DFT results

## HfRuTi (space group Cmcm)
WC results
DOS within ~0.4 eV of EF: 1.017 states/eV per atom

## MoNbV₂ (space group P4/mmm), (110) slab, 6.5 Å film
optB88-vdW results
remark: doubtful: it includes the strain energy of another functional's geometry
surface formation energy: 2.62 J m⁻²

## F₈MgY₂ (space group C2/m), (010) slab, 10.5 Å film
DFT-r2SCAN results
surface formation energy: 0.75 J m⁻²

## AlIn₂La₆ (space group P-62m), (10-10) slab, 7.3 Å film
DFT-HSE06 results
computed band-gap energy: 0.00 eV

## Ba2ScN4 (space group I4/mmm)
DFT-r2SCAN results
lattice parameter a: 4.273 angstrom
lattice constant c: 13.77 angstrom
theoretical density: 4.960 g/cm^3
avg. NN distance rNN: 2.323 angstrom
average distance from Sc to its 6 nearest neighbors: 2.133 angstrom

## BRh₆Ti₂ (space group Fm-3m), (111) slab, 13.5 Å film
DFT-PBEsol results
DOS within ~0.2 eV of EF: 0.781 states/eV per atom

## half-Heusler GePdZr (space group F-43m), (110) slab, 4.3 Å film
LAK results
remark: doubtful: it includes the strain energy of another functional's geometry
surface formation energy: 1.49 J m⁻²

## AgBr₆Cs₂Cu (space group I4/mmm), (100) slab, 11.1 Å film
SOGGA results
valence band maximum below the vacuum level: 6.01 eV

## ordered Ga₀.₈Al₀.₂N (space group Imm2), nitrogen-site carbon (CN) (next to 4 Ga), 1 in 25
r²SCAN+D3(BJ)-ATM results
remark: doubtful: it includes the strain energy of another functional's geometry
ΔE_sub: 3.87 eV

## AsGaInP (space group Pmm2), (010) slab, 10.2 Å film
DFT-PBEsol results
valence band maximum below the vacuum level: 4.82 eV

## ordered Sc₀.₂₅Al₀.₇₅N (space group Amm2), neutral aluminum monovacancy (VAl) (site 1 of 2), 64-atom cell, from the pure elements
SevenNet-0 (machine-learned potential) results
formation enthalpy: 7.91 eV

## ordered Ba₀.₅Sr₀.₅Zn (space group P4/mmm)
DFT-r2SCAN results
DOS within ~0.4 eV of EF: 0.749 states/eV per atom